Compound; Symmetry; System; Functional; Result
MgZn3S2Se2; P3m1; at 8 GPa; GLLB-SC; hole effective mass (harmonic mean over directions) 0.409 m₀
V2O5; Pbam; at 10 GPa; DFT-PBEsol; hole effective mass (harmonic mean over directions) 1.018 m₀
Pb2ZrTiO6; R3m; -0.5% biaxial strain in the (0001) plane; DFT-PBE; "hole effective mass (harmonic mean over directions) 0.686 m₀; energy relative to the unstrained structure 0.561 meV per atom; mean biaxial stress (tension positive) -1.361 GPa"
Sn3GeO8; Pmmm; -1% biaxial strain in the (001) plane; DFT-PBEsol; "hole effective mass (harmonic mean over directions) 1.520 m₀; energy relative to the unstrained structure 4.473 meV per atom; mean biaxial stress (tension positive) -5.861 GPa"
BaSnF4 (barium tin tetrafluoride); P21; -; DFT-PBE; hole effective mass (harmonic mean over directions) 3.104 m₀
Mg3Sn2O5; I4/mmm; -; DFT-PBEsol; hole effective mass (harmonic mean over directions) 0.860 m₀
MoSSe; P-6m2; +6.75% shear strain between [11-20] and [1-100]; PBE+D3(BJ); "hole effective mass (harmonic mean over directions) 0.782 m₀; energy relative to the unstrained structure 21.11 meV per atom; stress in shear 5.385 GPa"
SnSi5C6; P31m; -; GFN1-xTB (tight binding); "hole effective mass (harmonic mean over directions) 1.059 m₀; Voigt–Reuss–Hill shear modulus 118.1 GPa; E_VRH 294.2 GPa; elastic stiffness constant C11 366.4 GPa; elastic stiffness constant C12 122.2 GPa"